Computed values

At the r2SCAN meta-GGA level, monoclinic CsNaCa₆Ge₂As₂ (P2/m) shows a shear elastic modulus of 11 GPa and a modulus of elasticity in tension of 29 GPa.